surface reaction CHC(O)O(ads) + O(ads) → CC(O)O(ads) + OH(ads) on Ru(10-15) | rev-vdW-DF2 (remark: not checked against measurements) | energy of reaction with all species adsorbed separately: -0.23 eV
α-cristobalite SiO2(101) with 4.9 single silanols per nm², reaction O-SiI3* + H → O-SiI2* + HI (ligand's removal by a hydrogen atom; following O-H* + SiI4 → O-SiI3* + HI; the grafted Si is bonded to one O of the surface), 1.63 nm² cell | r²SCAN+rVV10 (remark: not checked against measurements) | E(separated products) − E(separated reactants): -0.14 eV | ΔE_rxn from separated reactants to products still adsorbed on the surface: -0.51 eV | desorption energy E_des of the gaseous product: 0.37 eV
SiH3OH* → SiH2OH* + H* on Mo(111) | rev-vdW-DF2 (remark: not checked against measurements) | energy of reaction with all species adsorbed separately: -1.52 eV
reaction Ti(N(CH3)2)* → Ti* + N(CH3)2* on Si/Ti-terminated C54-TiSi2(131) (axes a < b < c) | r²SCAN+rVV10//rev-vdW-DF2 (remark: this method puts whole depositions too far uphill) | energy of reaction with all species adsorbed separately: 0.72 eV
Ta(NH)Br2* → TaNBr2* + H* on the N-terminated ε-TaN(10-11) surface | r²SCAN+rVV10//rev-vdW-DF2 (remark: this method puts whole depositions too far uphill) | energy of reaction with all species adsorbed separately: -0.74 eV
dissociation of Mo(OH)Cl2* into MoCl2* and OH* on Mo/N-terminated β-Mo2N(001) | r²SCAN+rVV10//rev-vdW-DF2 (remark: this method puts whole depositions too far uphill) | energy of reaction with all species adsorbed separately: 0.29 eV
SiH2Cl(ads) → SiHCl(ads) + H(ads) on Si-terminated RhSi(011) (MnP type, axes b < a < c) | optB88-vdW//rev-vdW-DF2 (remark: not checked against measurements) | energy of reaction with all species adsorbed separately: -0.13 eV
bond scission of adsorbed Co(CH2CHCH2)(CO) that gives Co(CO)* and CH2CHCH2* on the Si-terminated (111) surface of CoSi2 | RPBE//rev-vdW-DF2 (remark: this method puts whole depositions too far uphill) | energy of reaction with all species adsorbed separately: -0.46 eV
the reaction SiCl2(CH3)2* → SiCl2CH3* + CH3* on W(110) | optB88-vdW//rev-vdW-DF2 (remark: not checked against measurements) | energy of reaction with all species adsorbed separately: -1.39 eV
hfac ligand loss on Rh(211) (RhO(hfac)* → RhO* + hfac*), hfac: hexafluoroacetylacetonate | optB88-vdW//rev-vdW-DF2 (remark: this method puts whole depositions too far uphill) | energy of reaction with all species adsorbed separately: -0.10 eV
pristine Cu(111), reaction Hf(NMe2)4 → Hf(NMe2)3* + NMe2* (Hf(NMe2)4 = tetrakis(dimethylamido)hafnium) at a full inhibitor layer of HCOOH (bound by HCOOH → CHO2* + ½ H2; 6.7 per nm²), surface cell area 1.48 nm² | optB88-vdW//r²SCAN+rVV10 (remark: not checked against measurements; the inhibitors move aside, over an unknown barrier) | final-state energy with products adsorbed, relative to reactants at infinite separation: -1.36 eV
bare TiN(100) surface, reaction Ru(chd)(CO)3 → RuC9H8O3* (in which its C bonds to the surface's N; Ru(chd)(CO)3 = tricarbonyl(1,3-cyclohexadiene)ruthenium), surface cell area 1.16 nm² | r²SCAN+rVV10 (remark: not checked against measurements) | final-state energy with products adsorbed, relative to reactants at infinite separation: -1.43 eV
Ir–CH3C(O)CC(CH3)O bond cleavage in Ir(CH3C(O)CC(CH3)O)(C2H4)2*, yielding Ir(C2H4)2* and CH3C(O)CC(CH3)O*, on Ir(111) | r²SCAN+rVV10//rev-vdW-DF2 (remark: this method puts whole depositions too far uphill) | energy of reaction with all species adsorbed separately: -0.58 eV
reaction AlH2(hfac)* → AlH2* + hfac* on Al-terminated θ-CuAl2(001), hfac: hexafluoroacetylacetonate | RPBE//rev-vdW-DF2 (remark: this method puts whole depositions too far uphill; the surface itself rearranges) | energy of reaction with all species adsorbed separately: -0.13 eV
Si(100)-(2×1), with one F on each dimer atom, etch step (*Si)2(*SiF)SiF + F2(g) → (*Si)(*SiF)SiF2 + *SiF (F2 breaking the Si-Si back bond), 1.18 nm² cell | HSE06-D3(BJ)//r²SCAN+rVV10 (remark: not checked against measurements) | energy change from the separated reactants to the product: -6.89 eV
surface reaction CH3C(ads) + O(ads) → CH2C(ads) + OH(ads) on Co(0001) | RPBE//rev-vdW-DF2 (remark: not checked against measurements) | energy of reaction with all species adsorbed separately: 0.58 eV
Ti(C2H5)Cl3* + H* → TiCl3* + C2H6* on γ-TiAl(110) (Al termination) | optB88-vdW//rev-vdW-DF2 (remark: this method puts whole depositions too far uphill) | energy of reaction with all species adsorbed separately: 0.22 eV